DFT results

Calculations on AlHF₂ adsorbed on the Al/Ni termination of NiAl(110) with RPBE//rev-vdW-DF2 (remark: the same calculation in rev-vdW-DF2 missed its lab check on binding energies) yield a harmonic free energy of adsorption at 10 Pa (200 °C) of -0.02 eV, a harmonic free energy of adsorption at 10 Pa (300 °C) of 0.23 eV and a harmonic free energy of adsorption at 10 Pa (400 °C) of 0.49 eV.
Calculations on CH3C(CH2)CH3 adsorbed on Al-terminated θ-CuAl2(001) with r2SCAN+rVV10//rev-vdW-DF2 (remark: the same calculation in rev-vdW-DF2 missed its lab check on binding energies) yield a harmonic free energy of adsorption at 10 Pa (200 °C) of 0.15 eV, a harmonic free energy of adsorption at 10 Pa (300 °C) of 0.42 eV and a harmonic free energy of adsorption at 10 Pa (400 °C) of 0.69 eV.
With r2SCAN+rVV10//rev-vdW-DF2, we obtain for Si-terminated hexagonal MoSi₂(101̄1) with adsorbed SiBr₂I₂ (remark: the same calculation in rev-vdW-DF2 missed its lab check on binding energies) a harmonic free energy of adsorption at 10 Pa (200 °C) of 0.69 eV, a harmonic free energy of adsorption at 10 Pa (300 °C) of 0.97 eV and a harmonic free energy of adsorption at 10 Pa (400 °C) of 1.24 eV.
With r2SCAN+rVV10//rev-vdW-DF2, we obtain for SiO(ads) on Ru(101̄1) (remark: the same calculation in rev-vdW-DF2 missed its lab check on binding energies) a harmonic free energy of adsorption at 10 Pa (200 °C) of -2.80 eV, a harmonic free energy of adsorption at 10 Pa (300 °C) of -2.55 eV and a harmonic free energy of adsorption at 10 Pa (400 °C) of -2.30 eV.
Calculations on AlH2(acac) adsorbed on Al/Co-terminated CoAl(110) (acac: acetylacetonate) with r2SCAN+rVV10//rev-vdW-DF2 (remark: the same calculation in rev-vdW-DF2 missed its lab check on binding energies; some starts fell apart, so it may be short-lived; the slab's lower magnetic state isn't used) yield a harmonic free energy of adsorption at 10 Pa (200 °C) of -2.64 eV, a harmonic free energy of adsorption at 10 Pa (300 °C) of -2.36 eV and a harmonic free energy of adsorption at 10 Pa (400 °C) of -2.09 eV.
Calculations on adsorbed cyclo-CH₂CH₂CH₂CH₂CH₂ on the (110) surface of tungsten with r2SCAN+rVV10//rev-vdW-DF2 (remark: the same calculation in rev-vdW-DF2 missed its lab check on binding energies) yield a harmonic free energy of adsorption at 10 Pa (200 °C) of 0.45 eV, a harmonic free energy of adsorption at 10 Pa (300 °C) of 0.69 eV and a harmonic free energy of adsorption at 10 Pa (400 °C) of 0.93 eV.
With RPBE//rev-vdW-DF2, we obtain for atomic Cl adsorbed on Al-terminated Al3Ta(110) (remark: the same calculation in rev-vdW-DF2 missed its lab check on binding energies) a harmonic free energy of adsorption at 10 Pa (200 °C) of -2.56 eV, a harmonic free energy of adsorption at 10 Pa (300 °C) of -2.36 eV and a harmonic free energy of adsorption at 10 Pa (400 °C) of -2.16 eV.
Calculations on CH3CH2CH2CH3 adsorbed on Si-terminated tetragonal WSi2(112) with optB88-vdW//rev-vdW-DF2 (remark: the same calculation in rev-vdW-DF2 missed its lab check on binding energies) yield a harmonic free energy of adsorption at 10 Pa (200 °C) of 0.62 eV, a harmonic free energy of adsorption at 10 Pa (300 °C) of 0.85 eV and a harmonic free energy of adsorption at 10 Pa (400 °C) of 1.06 eV.